crystal, symmetry, case, functional, remark, ionization potential [eV]
ScSb3Se2Te4, #6, "two-dimensional structure, 2 layers", rev-vdW-DF2, doubtful, 5.6